DFT results

compound, space group, system, experimental value, theory, remark, result
orthorhombic Cd₂MgSSe₂, "Cmc2₁, no. 36", -, -, BEEF-vdW, -, calculated smallest direct gap 1.547 eV
tetragonal Pt₃Ir (100), "P4/nmm, no. 129", 5.5-Å-thick slab, -, HSEsol, -, calculated band gap 0.00 eV
orthorhombic SiC, "Amm2, no. 38", -, "SiC (3C, F-43m): smallest direct gap = 6.0 eV (298 K)", vdW-DF3-opt2, -, calculated smallest direct gap 0.349 eV
tetragonal GaAg₂CaS₄ (100), "I4̄2m, no. 121", 13.6-Å-thick slab, -, HISS, doubtful: it includes the strain energy of another functional's geometry, surface energy 0.38 J/m²
triclinic SiGe, "P1, no. 1", "neutral silicon vacancy (site 4 of 7), in the germanium-rich limit, using a cell of 28 atoms", -, r²SCAN, -, formation energy 3.24 eV
triclinic Cu₅Ag₄ (001), "P1̄, no. 2", 17.5-Å-thick slab, -, r²SCAN, -, surface energy 1.16 J/m²
orthorhombic Al₃Ga₅Sb₈, "Cmm2, no. 35", "neutral aluminum on the gallium site (site 1 of 4), supercell size: 32 atoms", -, r²SCAN, -, calculated widest gap near the Fermi level 0.885 eV; calculated gap between filled and empty levels 0.885 eV
rhombohedral WV₃Ta₂, "R3̄m, no. 166", "neutral tantalum vacancy, relative to the pure elements, supercell of 24 atoms", -, PBEsol, -, formation energy 6.64 eV
Cu3Si, P63/mmc, -, Cu3Si (phase not stated): formation enthalpy = -13.6 kJ/mol, LDA, doubtful: it includes the strain energy of another functional's geometry, formation energy -0.07 eV per atom
orthorhombic La₅Ge₂Te, "Fmmm, no. 69", "neutral germanium vacancy (site 1 of 2), relative to the pure elements, supercell of 32 atoms", -, PBEsol, -, formation energy 2.55 eV
tetragonal TaFePb₂O₆ (100), "I4/m, no. 87", 5.6-Å-thick slab, -, HSE06, not the ground state, calculated band gap 3.35 eV
LaNiO3, R-3c, "Li substituting for Ni, 1 in 8", -, r²SCAN, -, substitution energy -2.40 eV